| crystal | space group | case | method | remark | result |
|---|---|---|---|---|---|
| Ga2MgSr8 | C2/m | - | r2SCAN | - | EFG Vzz (Mg) -0.46 ×10²¹ V/m²; magnesium electric field gradient (EFG) asymmetry parameter 0.56; Mg quadrupolar coupling constant CQ (absolute value) 2.21 MHz; Mg NQR frequency ν_NQR (highest line) 0.628 MHz; gallium electric field gradient (EFG) asymmetry parameter 0.46 |
| AuPdBaGe2 | P4/nmm | - | r2SCAN | - | Pd quadrupolar coupling constant CQ (absolute value) 5.25 MHz; Pd NQR frequency ν_NQR (highest line) 1.57 MHz; EFG Vzz (Au) 2.80 ×10²¹ V/m²; gold electric field gradient (EFG) asymmetry parameter 0.00; Au quadrupolar coupling constant CQ (absolute value) 37.1 MHz; Au NQR frequency ν_NQR (highest line) 18.5 MHz |
| AlPt2TiLa | I-4m2 | - | r2SCAN | - | EFG Vzz (Pt) 31.1 ×10²¹ V/m²; platinum electric field gradient (EFG) asymmetry parameter 0.39 |
| Al4IrCoY2 | Amm2 | - | r2SCAN | - | EFG Vzz (Ir) 7.04 ×10²¹ V/m²; iridium electric field gradient (EFG) asymmetry parameter 0.17 |
| Ga3Zn4CuSr2 | P-4m2 | - | r2SCAN | - | shear modulus μ 23.4 GPa; universal elastic anisotropy index 0.96 |
| Sn2AuBaGe | I4mm | - | r2SCAN | - | Au quadrupolar coupling constant CQ (absolute value) 75.4 MHz; Au NQR frequency ν_NQR (highest line) 37.7 MHz |
| V2O5 (vanadium pentoxide) | Cc | Si(V), 4a site at (0, 0.13, 0) | DD-RSH-CAM | further charges may be stable | (+1/0) donor level above the valence band 1.40 eV; (+1/0) donor level below the conduction band 2.81 eV |
| La3Cu3Bi4 | I-43d | O on Bi's site | HSE06 | - | (+1/0) donor level above the valence band 0.08 eV; (+1/0) donor level below the conduction band 0.45 eV |
| AuNd2P3 | Pnma | Mössbauer hyperfine parameters of 197Au | r2SCAN | - | Mössbauer quadrupole splitting of gold 3.66 mm/s; EFG Vzz (Au) 33.9 ×10²¹ V/m²; gold electric field gradient (EFG) asymmetry parameter 0.32 |
| ReY3C3 | Cmcm | - | r2SCAN | - | average volume per atom 16.8 Å³/atom |
| Ca2Fe2Co3C4 | Fmmm | - | r2SCAN with spin–orbit coupling | - | magnetocrystalline anisotropy energy per unit volume 0.023 MJ/m³; E_MCA 0.0057 meV per magnetic atom |
| Bi4Au2Pt | Cmmm | - | r2SCAN+rVV10 | - | EFG Vzz (Pt) 6.07 ×10²¹ V/m²; platinum electric field gradient (EFG) asymmetry parameter 0.72; EFG Vzz (Au) 16.2 ×10²¹ V/m²; gold electric field gradient (EFG) asymmetry parameter 0.88; Au quadrupolar coupling constant CQ (absolute value) 214 MHz; Au NQR frequency ν_NQR (highest line) 120 MHz |
| Cu2ZnGeSe2S2 | Fmm2 | holes | HSE06 with spin–orbit coupling | - | Seebeck coefficient at 300 K and a carrier concentration of 1e+18 cm⁻³ 454 uV/K; Seebeck coefficient at 300 K and a carrier concentration of 1e+19 cm⁻³ 262 uV/K; Seebeck coefficient at 300 K and a carrier concentration of 1e+20 cm⁻³ 108 uV/K; Seebeck coefficient at 300 K and a carrier concentration of 1e+21 cm⁻³ 64 uV/K |
| Al3IrMg2 | P63/mmc | - | r2SCAN | - | EFG Vzz (Ir) -19.2 ×10²¹ V/m²; iridium electric field gradient (EFG) asymmetry parameter 0.00 |
| Ir2CrV | P4/mmm | - | r2SCAN with spin–orbit coupling | - | magnetocrystalline anisotropy energy per unit volume 2.09 MJ/m³; E_MCA 0.71 meV per magnetic atom |
| AuPdNb3 | I4mm | - | r2SCAN | - | EFG Vzz (Au) -12.5 ×10²¹ V/m²; gold electric field gradient (EFG) asymmetry parameter 0.00 |